First-principles data

Task: estimate the GGA-PBE result for a two-dimensional crystal of P<sub>2</sub>SeS<sub>2</sub> (on the lattice of As2SeS2).
Answer: theoretical band gap 2.17 eV

Q: What does HSE06@PBE give for CsH2SbO4 (P21)?
A: The theoretical band gap is 4.49 eV.

Q: What does GGA-PBEsol give for AgLi<sub>2</sub>CuS<sub>2</sub> (P-6m2, hexagonal) (at 12 GPa)?
A: The length of lattice vector a is 3.990 angstrom, the lattice constant c is 5.708 angstrom, the crystallographic density D<sub>x</sub> is 5.264 g/cc, the mean distance to the closest neighbouring atom is 2.434 angstrom, the shortest Ag–neighbor distance in the first coordination shell is 2.303 angstrom and the longest Ag bond length in the first coordination shell is 2.303 angstrom.

Q: What does PBE+D3(BJ) give for LiHAs<sub>2</sub>O<sub>6</sub> (R32, rhombohedral)?
A: The V/N is 8.2 Å^3/atom.

Task: estimate the GGA-PBE result for CuMn2BiTe4 (Cm) (+4.5% biaxial strain in the (010) plane, other dimensions held).
Answer: mean distance to the closest neighbouring atom 2.793 angstrom, shortest Bi–neighbor distance in the first coordination shell 3.061 angstrom and longest Bi bond length in the first coordination shell 3.220 angstrom

Task: estimate the PET-MAD-S 1.6 (machine-learned potential) result for Hf2ZrAl (Pmm2) (+0.8% biaxial strain in the (010) plane).
Answer: V/N 21.2 Å^3/atom

Q: What does MACE-MPA-0+D3(BJ) (machine-learned potential) give for GdGa<sub>2</sub>AlO<sub>6</sub> (Cm, monoclinic)?
A: The lowest optical phonon frequency at Γ (imaginary shown as negative) is 88.12 cm^-1.

Task: estimate the HSE result for AsSbSe<sub>3</sub> (R3m, rhombohedral) (remark: doubtful: the step to a band edge, which was taken from another method's bands, may not hold here).
Answer: theoretical band gap 0.36 eV

Q: What does AM05 give for B6N5Sb (Cm)?
A: The near-Fermi-level density of states (DOS, window half-width ≈ 0.4 eV) is 0.151 states/eV per atom.

Q: What does DFT-LDA give for ordered SnS<sub>0.2</sub>Te<sub>0.8</sub> (I4/mmm, tetragonal) (+1.5% uniaxial strain along [001], other dimensions held)?
A: The theoretical band gap is 0.00 eV.

Q: What does GGA-PBE give for InGaP2 (P3m1) (+0.8% biaxial strain in the (0001) plane)?
A: The E<sub>strain</sub> is 1.262 meV/atom and the mean in-plane stress (negative in compression) is 1.132 GPa.

Q: What does GGA-PBE give for alpha-cristobalite germanium dioxide?
A: The length of lattice vector a is 5.094 angstrom, the lattice constant c is 7.302 angstrom, the crystallographic density D<sub>x</sub> is 3.668 g/cc and the minimum pair distance r<sub>min</sub> around Ge sites is 1.765 angstrom.
In experiments on it, a = 4.99, c = 7.06 Å (α-cristobalite type). In experiments on GeO2 (rutile, P42/mnm), the density is 6.28 g/cm³ (298 K).